{"formula": "InGaZnO₄", "sg": "P2/m, No. 10", "case": "indium vacancy neighboring silicon on the gallium site, Ga and Zn ordered in rows, charge -1, spin 1/2, on the In site with 6 O at a mean 2.19 Å, about C1 symmetry, nucleus: In with 6 O at 2.09 to 2.26 Å, 2.24 Å from the atom with the most spin", "xc": "PBEsol on HSE06 geometries", "remark": "the isotropic part lacks core polarization", "isotropic ¹¹⁵In hyperfine coupling a [MHz]": -83.5, "axial ¹¹⁵In hyperfine coupling b (A∥ = a + 2b) [MHz]": -1.85}
{"formula": "bixbyite In₂O₃", "sg": "Ia-3, No. 206", "case": "indium vacancy, charge +2, spin 3/2, on the In site with 6 O at a mean 2.19 Å, about C2 symmetry, nucleus: In with 5 O at 2.10 to 2.19 Å, 4.57 Å from the atom with the most spin, mean of 2 alike", "xc": "r²SCAN on HSE06 geometries", "remark": "a lower, rearranged state exists; the state is in doubt; the ground state is unsure; the isotropic part lacks core polarization", "isotropic ¹¹⁵In hyperfine coupling a [MHz]": -10.9, "axial ¹¹⁵In hyperfine coupling b (A∥ = a + 2b) [MHz]": 0.20}